DFT results

With PET-MAD-S 1.6 (machine-learned potential), we obtain for ordered MgHf₀.₅Zr₀.₅N₂ (space group P2/m, monoclinic) a Hill shear modulus of 136.2 GPa, a VRH Young's modulus of 327.8 GPa, a ν_H of 0.203, an aggregate compressional wave velocity V_P of 7.300 km s⁻¹, a v_t (polycrystal) of 4.454 km s⁻¹ and a θ_D from the mean sound velocity of 652.3 K.
Calculations on MgCaSr₂Cl₈ (space group Cmmm, orthorhombic) (under biaxial strain of -1% in the (100) plane) with HSE06 hybrid DFT yield a calculated band gap E_g of 6.2 eV.
Calculations on V3Te4 (space group C2/m) (+3% shear strain between [100] and [010]) with PBEsol+DMFT yield a calculated band gap E_g of 0.0 eV.
With DFT (PBEsol), we obtain for Te₂SeSO₈ (space group Cm, monoclinic) (uniaxial [100] strain of -0.8%) (remark: doubtful) a hole effective mass (harmonic mean over directions) of 2.659 m_e.
With r2SCAN meta-GGA, we obtain for Ni₆Pd₂Fe (space group C2/m, monoclinic) a magnetic moment per atom of 0.9 Bohr magnetons per atom.
Calculations on COSe (space group R3m, rhombohedral) with DFT (PBEsol) (remark: doubtful: it includes the strain energy of another functional's geometry) yield a ΔH_f of -0.2 eV/atom.
Calculations on PdSc₂Sb₃ (space group P4̄m2, tetragonal) (under biaxial strain of -1.5% in the (001) plane) with HSEsol yield an average DOS within approximately ±0.2 eV of the Fermi level of 0.430 states/eV per atom.
With SevenNet-0 (machine-learned potential), we obtain for Zr₄C₃O (space group R3̄m, rhombohedral) a bulk modulus of 227 GPa.
With HISS, we obtain for AlPdMg₂ (space group P6₃/mmc, hexagonal) a lowest q = 0 optical phonon frequency ν_opt (minus sign if imaginary) of 88.23 cm⁻¹.
With r2SCAN meta-GGA, we obtain for CaSnS3 (space group Pm-3m) (at 12 GPa) a volume of 21 Å3/atom.
Calculations on LuYO₃ (space group Pnma, orthorhombic) with DFT (PBEsol) yield a CBM effective mass of 0.44 m_e.
With rev-vdW-DF2, we obtain for ReSSe (space group Cm, monoclinic) an average DOS within approximately ±0.2 eV of the Fermi level of 0.256 states/eV per atom.
Calculations on Mn₂VZrHf₂Si₄ (space group Cm, monoclinic) (uniaxial [010] strain of +1.6%) with r2SCAN meta-GGA yield a distance from Mn to its farthest first-shell neighbor of 2.387 Å and an average Poisson strain of -0.537 %.
Calculations on Pd₉MnTa₂ (space group P4/mmm, tetragonal) with HSE06 hybrid DFT yield an average DOS within approximately ±0.4 eV of the Fermi level of 0.315 states/eV per atom, a near-E_F spin polarization of 16.41 % and a largest single-site spin moment (m_max) of 4.544 μ_B.
With evGW0@r2SCAN, we obtain for CaZn3Se3Te (space group R3m) a calculated band gap E_g of 2.2 eV.
Calculations on W2CoPt2Si4 (space group P3m1) with sX-LDA yield a calculated band gap E_g of 0.0 eV.